First-principles data

Hf3Se [Cmcm] / r2SCAN / N(E_F) including spin-orbit coupling: 0.55 per eV per atom
gallogermanate bromide sodalite (Na4Ga3Ge3O12Br) / r2SCAN / valence-band separation E_v1 − E_v2: 0.00 eV
K3NaIrO6 [R-3c] / r2SCAN / net magnetization: 0.00 μ_B/atom
BaUCuAs3 [Cmcm] / r²SCAN+rVV10 / mean atomic volume: 24.9 Å³/atom
ScCrI6 [P-31m] / HSE06 / largest unsigned sphere-projected magnetic moment among chromium sites: 3.18 μ_B
C8HKN4O2 [P21/c] / HSE06 / computed band gap: 2.20 eV
Sc2ZnGa2 [P4/mbm] / r2SCAN / shear modulus G: 59.4 GPa / elastic modulus: 145 GPa / Poisson ratio: 0.22 / crystallographic density D_x: 5.35 g/cc / modulus of hydrostatic compression: 87.3 GPa / universal anisotropy index A^U: 0.33
NbP2Se8 [P-4n2] / r²SCAN+rVV10 / band gap pressure coefficient: -106 meV/GPa / computed dE_g/d ln V: 1.60 eV / computed slope of the minimum direct gap vs. ln(V/V_0): 1.57 eV / modulus of hydrostatic compression: 15.2 GPa
BaCaGa2Si2 [P63/mmc] / r2SCAN / NN Ga–Si separation: 2.41 Å / NN Ca–Si separation: 3.19 Å / NN Ba–Ga separation: 3.45 Å
NaTlAgCl3 [P21/m] / r²SCAN+rVV10 / computed band gap: 2.72 eV
Ca2Au3GaAl4 [P-4m2] / r2SCAN / reflectivity at 450 nm: 54 % / reflectivity at 550 nm: 65 % / reflectivity at 633 nm: 68 % / reflectivity at 650 nm: 67 %
KSrBP2O8 [Cc] / r2SCAN / average Bader charge of K: 0.89 e / average Bader charge of Sr: 1.72 e / average Bader charge of B: 2.46 e / average Bader charge of P: 3.88 e / average Bader charge of O: -1.60 e
Sr5InGa4 [P4/mmm] / r2SCAN / shear modulus G: 25.2 GPa / elastic modulus: 58.5 GPa / Poisson ratio: 0.16 / crystallographic density D_x: 4.56 g/cc / modulus of hydrostatic compression: 28.6 GPa / universal anisotropy index A^U: 0.25
Tm4Zr3O12 [P-1] / r2SCAN / enthalpy of formation: -3.92 eV/atom
MnGaTaO6 [P42nm] / r²SCAN+U / in-plane electron effective mass m*_ab: 0.82 mₑ / conduction-band effective mass along c: 1.9 mₑ
ZnInAlSe4 [I-4] / r²SCAN+rVV10 shifted to the HSE06 gap / ordinary refractive index at 589 nm: 2.73 / refractive index n_c at 589 nm: 2.67